First-principles data

According to r2SCAN with the gap of HSE06, with independent particles, KAlMo2O8 in P-3m1 has a film's extinction coefficient k at 532 nm of 0.00 and a film's refractive index n at 532 nm of 1.91.
At the r2SCAN with the gap of HSE06, with independent particles level, AgMg2GaSe4 (silver magnesium gallium selenide) in I-42m, no. 121 shows a film's extinction coefficient k at 532 nm of 0.00 and a film's refractive index n at 532 nm of 2.55.
At the r2SCAN with the gap of HSE06, with independent particles level, Ba2ZnSi2O7 in C2/c, no. 15 shows a film's extinction coefficient k at 532 nm of 0.00 and a film's refractive index n at 532 nm of 1.72.
At the r2SCAN with the gap of HSE06, with independent particles level, Ta2Sb4O11 in P-1, no. 2 shows a film's extinction coefficient k at 532 nm of 0.00 and a film's refractive index n at 532 nm of 2.33.
At the r2SCAN with the gap of HSE06, with independent particles level, ZnCN2 in I-42d, no. 122 shows a film's extinction coefficient k at 532 nm of 0.00 and a film's refractive index n at 532 nm of 1.90.